Computed values

Calculations on Bi substituting for Te (site 5 of 6) in Cd3Zn5Te8 (space group Pmm2) (1 in 16) with r2SCAN yield a length of lattice vector a of 4.374 Å, a unit cell dimension b of 8.957 Å, a length of lattice vector c of 12.70 Å, a mean distance between the dopant and its 4 nearest neighbours of 2.756 Å and a volume change per atom of 0.238 %.
With PBEsol, we obtain for La2ZnGe (space group Fm-3m) a length of lattice vector a of 7.371 Å.
Calculations on an As-for-Sb substitution (As(Sb)) (4-fold site) in Ca2IrNi4Sb3 (space group C222) (1 in 9) with rev-vdW-DF2 yield a DOS near EF (about ±0.4 eV) of 0.841 states/eV per atom.
With rev-vdW-DF2, we obtain for TaNb5Mo6 (space group C2/m) a DOS near EF (about ±0.4 eV) of 0.710 states/eV per atom.
Calculations on Hf3Mn2Fe (space group P4/mmm) with vdW-DF2 yield a DOS near EF (about ±0.2 eV) of 0.928 states/eV per atom, an electron spin polarization in an energy window around EF of -39.05 % and a maximum spin magnetic moment on a single atom of 0.528 Bohr magnetons.
Calculations on a neutral Mg interstitial (Mg(i)) in MgCdZn3O5 (space group Cm) (30-atom cell, from the pure elements) with r2SCAN yield a ΔEf of 0.41 eV.
With vdW-DF-C09, we obtain for BaYCuSe3(010) (space group P2_1/m) (6.1 Å film) a CBM depth below vacuum of 3.09 eV.
Calculations on Ga5Al7(100) (space group C2/m) (19.7 Å film) with HSE03 yield a calculated energy gap of 0.00 eV.
With r2SCAN, we obtain for a neutral Sc-on-Sb antisite (Sc(Sb)) (site 1 of 2) in Sc4Sb2PS (space group P2/m) (32-atom cell) an average displacement of first-nearest-neighbor atoms away from the defect site of 0.229 Å and a maximum host-atom displacement of 0.267 Å.
Calculations on the (100) surface of Ti2Se (space group C2/m) (13.7 Å film) with r2SCAN+SOC yield a DOS near EF (about ±0.2 eV) of 0.924 states/eV per atom.
Calculations on In substituting for Zn in Sc3Co2Zn3 (space group P31m) (1 in 9) with HISS (remark: doubtful: it relaxed to a cell whose proportions differ from the given one's by over 8%) yield a DOS near EF (about ±0.4 eV) of 0.421 states/eV per atom.
With r2SCAN, we obtain for a Zn-for-In substitution (Zn(In)) (7-fold site) in Au5In3 (space group Cmcm) (1 in 12) (remark: doubtful: it includes the strain energy of another functional's geometry) a substitution energy of 0.46 eV.
With BEEF-vdW, we obtain for the (110) surface of ZrAg2In (space group Fm-3m) (9.5 Å film) (remark: doubtful: it includes the strain energy of another functional's geometry) a surface energy σ of 1.05 J m⁻².
Calculations on NbCoSi (space group P4/nmm) with SOGGA yield a DOS near EF (about ±0.4 eV) of 0.558 states/eV per atom.
Calculations on MgCrF6 (space group P312) with PBEsol yield a calculated energy gap of 0.00 eV.
Calculations on W2C3 (space group Imm2) with PBEsol yield a mean atomic volume of 10.6 Å3/atom.
Calculations on a neutral missing Ni atom (v(Ni)) in ScPd2Ni (space group P4/mmm) (32-atom cell) with r2SCAN yield a DOS near EF (about ±0.4 eV) of 0.656 states/eV per atom, an electron spin polarization in an energy window around EF of -42.63 % and a maximum spin magnetic moment on a single atom of 0.463 Bohr magnetons.
With HSE06, we obtain for the (100) surface of Cs2PbCl2At2 (space group I4/mmm) (14.1 Å film) a CBM depth below vacuum of 2.49 eV.
Calculations on In3GaNAs3(010) (space group Cm) (6.0 Å film) with PBEsol yield a surface energy σ of 0.56 J m⁻².
With HSE06, we obtain for a neutral B-on-P antisite (B(P)) (site 2 of 2) in B2NP (space group R3m) (32-atom cell, from the pure elements) (remark: doubtful: it includes the strain energy of another functional's geometry) a ΔEf of 1.64 eV.
Calculations on neutral N in an interstitial position (N(i)) in Cr3GaC (space group Cmcm) (30-atom cell) with PBEsol (remark: doubtful: the cells may be in different spin or electronic states, so their differences needn't come from the stated change) yield a DOS near EF (about ±0.4 eV) of 0.977 states/eV per atom.
With optB88-vdW, we obtain for NbWGe2Si2 (space group C2/m) (remark: doubtful: it includes the strain energy of another functional's geometry) an E_f of -0.05 eV per atom.
Calculations on CsTlF2 (space group C2/m) with SevenNet-l3i5+D3(BJ) (machine-learned potential) yield an E_f of -2.27 eV per atom.
Calculations on ScTiCo4Ga6 (space group Amm2) with r2SCAN yield an average distance from Ti to its 15 nearest neighbors of 2.944 Å.
Calculations on ZrTa2SiC4(11-20) (space group P3m1) (8.4 Å film) with PET-OMat-S (machine-learned potential) yield a surface energy σ of 1.59 J m⁻².
Calculations on a neutral Sb-on-Ti antisite (13-fold site) in Ti6VSb2 (space group P-62m) (27-atom cell) with PBEsol yield a DOS near EF (about ±0.4 eV) of 1.031 states/eV per atom.
With HSE03, we obtain for Ba2Cu3AgO4 (space group C2/m) a calculated energy gap of 2.71 eV.
With r2SCAN, we obtain for a Mg-for-Pd substitution (Mg(Pd)) in B20 PdAl (25% Mg) a length of lattice vector a of 4.955 Å, a mean distance between the dopant and its 13 nearest neighbours of 2.850 Å and a volume change per atom of 5.696 %.
Calculations on RbKS(100) (space group Pnma) (12.2 Å film) with r2SCAN+D4+SOC (remark: doubtful: it includes the strain energy of another functional's geometry) yield a surface energy σ of 0.31 J m⁻².
With HSE06, we obtain for a Ca-for-Ti substitution (Ca(Ti)) in 1T-titanium disulfide (space group P-3m1) (1 in 9) (remark: doubtful: it includes the strain energy of another functional's geometry) a substitution energy of 3.13 eV.
Calculations on a Ni-for-Rh substitution (Ni(Rh)) (14-fold site) in Mg5Rh4Bi (space group P4/mmm) (1 in 16) with r2SCAN yield a DOS near EF (about ±0.4 eV) of 0.455 states/eV per atom.
With r2SCAN, we obtain for SrCuGe(001) (space group P2_13) (12.9 Å film) a DOS near EF (about ±0.2 eV) of 0.529 states/eV per atom.